{"compound": "Ge1 N8 Si3 Zr2", "space_group": "C2/m, #12", "method": "DFT (LDA)", "remark": "doubtful: the cell and its end members may not have kept one structure", "ΔE_mix vs. R-3m Ge₃Si₃N₈ and R-3m Zr₃Si₃N₈ [meV per atom]": 70.31}